* glassy InGaZnO4, O atom (bonded to 2 In and 2 Zn; to 2 In and 1 Zn without the defect; 3.94 Å from the defect) at an O vacancy (charge +2; the missing O was bonded to 1 In, 1 Ga and 1 Zn; nearest metals Zn at 2.0 Å, Ga at 2.3 Å, In at 2.5 Å, Ga at 3.1 Å and Ga at 3.3 Å): r²SCAN (remark: not checked against measurements; a learned potential made the glass; without the cell's charged background, about 0.2 eV higher per unit of positive charge; with the core hole its sign may differ) initial-state contribution to the O 1s binding energy shift from the average over O atoms in the defect-free film -0.04 eV, O 1s binding energy shift without final-state effects, relative to the same atom in the absence of the defect 0.54 eV